Sc2RuIr (Fm-3m), (110) surface, 6.7 Å film / r2SCAN meta-GGA / mean NN distance 2.726 angstrom / slab thickness between the outermost nuclei 4.546 angstrom / separation of the closest pair of atoms 2.673 angstrom
Pd4Au3Sn2 (C2/m), (001) surface, 8.4 Å film / HSE06 hybrid DFT / work function Φ 4.79 eV
Fe5Pt3PdNi (110) surface (#99), t_film = 3.8 Å / r2SCAN meta-GGA (remark: doubtful) / DOS near E_F (about ±0.2 eV) 0.722 states/eV per atom
MgZnTe2 (Pnma), (100) surface, 11.2 Å film / r2SCAN+D4+SOC (remark: doubtful: it includes the strain energy of another functional's geometry) / surface energy 0.33 J m⁻²
orthorhombic CsMnO4 (001) surface (#62), t_film = 4.0 Å / r2SCAN+rVV10 / electron affinity 5.00 eV
Pt2Se3Te (Pm), sheet, 2 layers / rVV10 / calculated energy gap 0.00 eV
ordered Sn0.5Ge0.5S0.5Se0.5 (100) surface (#59), t_film = 8.0 Å / HSE06 hybrid DFT / VBM depth below vacuum 4.95 eV
In2Al (#70) / HSE06 hybrid DFT (remark: doubtful: it includes the strain energy of another functional's geometry) / formation energy from the elements 0.08 eV per atom
Ti4MnRh3 (#123) / HSE06 hybrid DFT (remark: doubtful: it includes the strain energy of another functional's geometry) / formation energy from the elements -0.63 eV per atom
Cd3Se2Te (#43), neutral Cd vacancy (site 2 of 3), 24 atoms/cell / r2SCAN meta-GGA / average outward movement of the atoms coordinating the defect site -0.418 angstrom / largest displacement of a host atom 1.004 angstrom
In2S (#166), neutral In vacancy (3-fold site), 24 atoms/cell / GGA-PBEsol / DOS near E_F (about ±0.4 eV) 0.331 states/eV per atom
Mg4Zn3O7 (#146), neutral O vacancy (site 1 of 3), 28-atom host supercell, chemical potentials taken from the elemental phases / optB88-vdW (remark: doubtful: it includes the strain energy of another functional's geometry) / E_f 6.12 eV